An inhibitor layer of isopropanol (bound by iPrOH → C3H7O* + ½ H2) on clean molybdenum (110) surface (1.54 nm² of surface per supercell) was studied in rev-vdW-DF2//r²SCAN+rVV10 (remark: r2SCAN+rVV10 missed its lab check on layers' densities and losses), where its reaction energy per additional molecule on increasing the coverage from 0 to 0.7 nm⁻² equals -1.96 eV, its reaction energy per additional molecule on increasing the coverage from 0.7 to 1.3 nm⁻² equals -1.95 eV, its reaction energy per additional molecule on increasing the coverage from 1.3 to 2 nm⁻² equals -1.88 eV, its reaction energy per additional molecule on increasing the coverage from 2 to 2.6 nm⁻² equals -1.82 eV and its reaction energy per additional molecule on increasing the coverage from 2.6 to 3.3 nm⁻² equals -1.48 eV.
Within HSE06 ΔSCF on r²SCAN+rVV10 geometries, a surface O atom (bonded to 2 Zr, and to Zr of the adsorbate; 0.1 Å above the adsorbate-free surface's top heavy atom) beside reacted Zr(NMe2)4 (split into C6H18N3Zr (on O and Zr) and C2H6N (on Zr)) on clean m-ZrO₂(1̄11) (adsorbed at an areal density of 0.75/nm²) (remark: its lab check passed, but had no case like this; other products may be lower) is found to have an O 1s binding energy (referenced to the vacuum level of the adsorbate-free surface, calibrated to one measured line) of 535.00 eV and an O 1s chemical shift referenced to the substrate's own O 1s line of -0.18 eV.
complex of Mo_Se and an adjacent in-plane V_Se in a free-standing 2H-phase MoSe₂ monolayer was studied in rev-vdW-DF2 (remark: not checked against measurements), where its binding energy Eb for neutral pair from neutral constituents (> 0 is attractive) equals 0.82 eV.
Within r²SCAN+rVV10, a polar o-phase (Pca21) ZrO₂(001) capacitor with SrO-terminated SrVO₃(001) top and bottom electrodes shorted together (8 cation planes thick, cubic perovskite SrVO3 strained to fit the film, abrupt single-domain model, polarization counted from cubic fluorite) (remark: not checked against measurements; the electrode is strained by up to 6.3%; sensitive to spin) is found to have an electric displacement field at the center of the film of 62.1 μC cm⁻².
a single gas-phase pair of neutral In and Os atoms (different orbitals for different spins, lowest state found) was studied in scalar-relativistic r²SCAN, where its ⟨S²⟩(R = 0.9 Å) equals 0.75, its ⟨S²⟩(R = 1 Å) equals 0.76, its ⟨S²⟩(R = 1.1 Å) equals 0.82, its ⟨S²⟩(R = 1.2 Å) equals 0.83, its ⟨S²⟩(R = 1.3 Å) equals 0.79 and its ⟨S²⟩(R = 1.4 Å) equals 0.77.
Within HSE06, Pca2₁ ZrO₂ with 18.8% Tm on cation sites, compensated by vacancies on 4.69% of O sites (mechanically free, single Zr₂₆Tm₆O₆₁ SQS, monodomain, long axis as 1, polarization as 3, sign of P taken from the fluorite reference) (remark: not checked against measurements; the polar phase is strongly distorted) is found to have a stress-form piezoelectric constant (e31) of 0.22 C/m2, a stress-form piezoelectric constant (e32) of -0.71 C/m2, a stress-form piezoelectric constant (e15) of 0.15 C/m2 and a stress-form piezoelectric constant (e24) of 0.48 C/m2.
the reaction C2H2* → 2 CH* on Al-terminated γ-TiAl(110) was studied in rev-vdW-DF2 (remark: this method missed its lab check), where its forward barrier Ea,fwd, referenced to the adsorbed reactant equals 0.31 eV and its energy of the activated complex relative to the reactant in the gas phase equals -2.36 eV.
A surface O atom (bonded to H and 2 Ga; 1.8 Å below the adsorbate-free surface's top heavy atom) beside reacted F2 (split into F (on Ga and Zn) and F (on Ga)) on amorphous InGaZnO₄ with 6.9 OH groups/nm² (adsorbed at an areal density of 0.86/nm²) was studied in r²SCAN on r²SCAN+rVV10 geometries (remark: one small patch, and a learned potential made the glass; the surface is metastable, as it has a lower form; other products may be lower), where its initial-state Bader charge of O (no core hole) equals -1.27 e and its O Bader charge (core-hole state, incl. hole charge) equals -0.83 e.
F interstitial in amorphous In-Ga-Zn-O (In:Ga:Zn = 2:1:3) (site where it relaxes to a fluoride ion in charge state -1, F coordinated to two Zn atoms at 2.00 and 2.23 Å, EF at the CBM, relative to ½F₂) was studied in r2SCAN (remark: a learned potential made the glass; not checked against measurements; one site in one model), where its formation energy of the defect in the -1 charge state equals -2.97 eV.
An O atom (bonded to 4 Zn; 3.87 Å from the defect) at an O vacancy holding two H (charge +2; as one H on metal and a hydroxyl; the missing O was bonded to 2 In and 2 Zn; nearest metals Zn at 1.8 Å, Zn at 2.3 Å, In at 2.5 Å, In at 2.6 Å and Zn at 2.8 Å) in amorphous In-Zn oxide (In:Zn = 1:3) was studied in LAK on r²SCAN geometries (remark: such values missed their lab check; a learned potential made the glass), where its C_Q(¹⁷O) equals -1.78 MHz.
Within RPBE//rev-vdW-DF2, AlH₃(N(CH₃)₃)(ads) → AlH₃(ads) + N(CH₃)₃(ads) on NiAl(110) (Al/Ni-terminated) (remark: this method puts whole depositions too far uphill) is found to have a reaction energy E_rxn, non-interacting separate adsorbates of 0.38 eV.
O_i defect in a TaN(001)/a-SiO₂/TaN(001) capacitor stack with an added O areal density of 4.0 nm⁻² (distance to the outermost electrode plane 2.1 Å, interface 2, sheet density 8.0×10¹³ cm⁻²) was studied in PBEsol (remark: one site in one model), where its number of electrons donated to the metal gate by the defect, Bader partitioning equals -0.76 and its QTAIM atomic charge of O equals -0.90 e.